DFT results

According to DFT (PBEsol), Zn2MnPN4 [Amm2] has an E_f of -0.38 eV per atom.
According to rev-vdW-DF2, Ti2I3Br3 [Amm2] has an E_f of -1.33 eV per atom.
At the hybrid DFT (HSE06) level, Pd2Si3Ge [Pn-3m] (remark: doubtful: it includes the strain energy of another functional's geometry) shows an E_f of -0.20 eV per atom.
At the optB86b-vdW level, NiVSb2 [P6_3/mmc] (remark: doubtful: it includes the strain energy of another functional's geometry) shows an E_f of -0.07 eV per atom.